Computed values

With LDA, we obtain for Al1 As2 S8 Sc1 (#81) (remark: doubtful: the cell and its end members may not have kept one structure) a ΔE_mix vs. I-4 ScAsS4 and I-4 AlAsS4 of 22.00 meV atom⁻¹.